DFT results

r2SCAN+rVV10 predicts that B$_4$Br$_5$La$_4$(001) (space group No. 12) (top layer a half-occupied layer of Br, then Br and La) has a Δz of surface Br (positive away from the slab center) of 0.69 angstrom.
r2SCAN meta-GGA gives Co$_2$CuIrZr$_8$(010) (space group No. 21) (top layer a half-occupied layer of Zr, then 2 Zr) a Δz of surface Zr (positive away from the slab center) of -0.34 angstrom.
r2SCAN meta-GGA gives the (001) surface of SrYBS4 (space group P21/m) (ending in Sr over S) a Δz of surface Sr (positive away from the slab center) of -0.34 angstrom.
r2SCAN meta-GGA gives CaGa$_2$Pt(021) (space group No. 63) (top layer Ca, then Ga) a Δz of surface Ca (positive away from the slab center) of -0.09 angstrom.
r2SCAN+rVV10 gives C10H8CdClN3O2(010) surface (space group P-1, triclinic) (top layer Cl, then 2 H) a Δz of surface Cl (positive away from the slab center) of -0.27 angstrom.
r2SCAN+rVV10 predicts that the (001) surface of CuGa2AsTe2 (space group I-4m2) (ending in half a plane of Cu over Te) has a Δz of surface Cu (positive away from the slab center) of -1.21 angstrom.
r2SCAN meta-GGA gives ErRuSi(101) (space group No. 62) (top layer Er, then ErSi) a Δz of surface Er (positive away from the slab center) of -0.08 angstrom.
r2SCAN+rVV10 gives the (110) surface of K3BP2 (space group C2/c) (ending in KP over K) a Δz of surface K (positive away from the slab center) of 0.08 angstrom and a Δz of surface P (positive away from the slab center) of -0.24 angstrom.